{"formula": "Hf2Ni3As3", "sg": "Pnma", "xc": "r²SCAN", "density [g/cm³]": 10.41, "energy above competing phases [meV/atom]": -5, "cohesive energy [eV/atom]": 5.17, "states at Fermi level [per eV per atom]": 0.47}
{"formula": "ZnP", "sg": "Pbca", "xc": "r²SCAN", "density [g/cm³]": 4.66, "energy above competing phases [meV/atom]": 43, "cohesive energy [eV/atom]": 2.68}